We ran DD-PBE0 on HSE06 geometries on a Nb_Hf-Sn_Hf pair in monoclinic HfO2 in P2_1/c (charge -2, spin 1/2, about C1 symmetry, nucleus: Hf with 7 O at 2.06 to 2.26 Å, 3.42 Å from the atom with the most spin) (remark: hardly checked against measurements for such a metal; the isotropic part lacks core polarization) and found that its isotropic hyperfine coupling constant of ¹⁷⁷Hf is 7.18 MHz and its ¹⁷⁷Hf dipolar HFC A_dip (A∥ = A_iso + 2A_dip) is 0.17 MHz.
When F on O's site next to La on Hf's site in HfZrO4 in Pc (polar orthorhombic phase, Hf and Zr in alternate (001) planes, charge -1, spin 1/2, on the O site with 1 Hf and 2 Zr at a mean 2.11 Å, about C1 symmetry, nucleus: Hf with 7 O at 2.05 to 2.25 Å, 3.21 Å from the atom with the most spin) is calculated with r²SCAN on HSE06 geometries (remark: hardly checked against measurements for such a metal; the isotropic part lacks core polarization), the isotropic hyperfine coupling constant of ¹⁷⁷Hf is -12.2 MHz and the ¹⁷⁷Hf dipolar HFC A_dip (A∥ = A_iso + 2A_dip) is 3.55 MHz.